Task: estimate the B3PW91 result for CsRbInBiI6 in F-43m (remark: doubtful: it includes the strain energy of another functional's geometry).
Answer: energy of mixing from Cs2InBiI6 and Rb2InBiI6 in the Fm-3m structure -0.055 meV/atom